Computed values

Q: What does TASK give for O vacancy decorated with 2 H atoms near the amorphous SiO2/amorphous InGaZnO4 interface (depth in a-SiO2 = 5.6 Å, relative to interface 2) (remark: one site in one model; a metastable level in HSE06; the same calculation in HSE06 missed its lab check)?
A: The thermodynamic charge-state transition energy (+2/0) measured from the valence band top of amorphous InGaZnO4 is 0.80 eV.

Task: estimate the HSE06 hybrid DFT result for N_O with added H near the a-Al2O3/a-InGaZnO4 interface (depth in a-InGaZnO4 = 6.5 Å, relative to interface 1) (remark: one site in one model; a metastable level; the glass itself may hold the carrier; the passivant doesn't stay bonded at the defect; includes a wider rearrangement of the stack; an unsure charge correction; its depth differs with its charge; this method missed its lab check).
Answer: thermodynamic charge-state transition energy (+6/+5) measured from the valence band top of amorphous InGaZnO4 2.27 eV and thermodynamic charge-state transition energy (+5/+4) measured from the valence band top of amorphous InGaZnO4 1.94 eV

Q: What does r2SCAN meta-GGA give for Sn on Ga's site with added H near the interface of amorphous HfO2 on amorphous InGaZnO4 (1.2 Å into the amorphous InGaZnO4 from interface 1) (remark: one site in one model; one charge is only metastable; includes a wider rearrangement of the stack; an unsure charge correction; the same calculation in HSE06 missed its lab check)?
A: The thermodynamic charge-state transition energy (+2/+1) measured from the valence band top of amorphous InGaZnO4 is 3.35 eV.